Q: What does DFT (LDA) give for Cu2Sn3 (P6_3/mmc)?
A: The volume is 19.8 Å³ per atom.

Task: estimate the DFT-r2SCAN result for a film with its surfaces parallel to the (010) planes of SrNiF4 (about 7 Å thick (on the ordered crystal's own axes)) (remark: not the ground state).
Answer: magnetic moment 0.33 μ_B/atom

Q: What does DFT-PBEsol give for Sc_{Al} (site 2 of 3) in FeAl6 (Cmcm) (1 in 24)?
A: The electronic density of states near the Fermi level (within about 0.4 eV) is 0.351 states/eV per atom.

Q: What does DFT-PBEsol give for Bi_{Sb} in Sc6SbS4 (P2_1/m) (1 in 4)?
A: The energy of substitution is 0.63 eV.

Task: estimate the DFT-HSE06 result for Sc8Te7Se5 (P1).
Answer: formation energy -1.65 eV/atom

Task: estimate the r2SCAN+D3(BJ)-ATM result for the (110) surface of SrCaO2 (P4/mmm) (12.4 Å film).
Answer: surface energy σ 0.75 J m⁻²

Task: estimate the DFT (LDA) result for Au4Ag3 (Immm) (remark: doubtful: it includes the strain energy of another functional's geometry).
Answer: formation energy -0.03 eV/atom

Q: What does DFT-PBEsol give for the (110) surface plane of Rh2ZnGe (P4/mmm) (4.2 Å film)?
A: The work function φ is 4.83 eV.